DFT results

According to PBEsol, a random distribution of Zn on the W sublattice of W (Im-3m, no. 229) (3.0 per 100 lattice sites) has a typical distance from Zn to the nearest Zn of 5.34 Å, a typical distance from Zn to the nearest W of 2.73 Å and a typical distance from W to the nearest W of 2.70 Å.